First-principles data

NaTl2InCl6 (space group P21/c); r²SCAN+rVV10; me*: 0.94 mₑ
Fr2RbLuF6 (space group Fm-3m); r2SCAN meta-GGA; me*: 0.42 mₑ
PbSnTe2 (space group R3m); r²SCAN+rVV10; me*: 0.24 mₑ
Rb3NaTh2S6 (space group C2/m); r²SCAN+rVV10; me*: 0.93 mₑ